ordered Cd0.5Zn0.5S (space group Cm) (+0.5% uniaxial strain along [001]) was studied in LDA, where its calculated band gap equals 1.55 eV.

Within PW91, Al3As2PO12 (space group C2) (remark: doubtful: it includes the strain energy of another functional's geometry) is found to have a ΔHf of -2.18 eV/atom.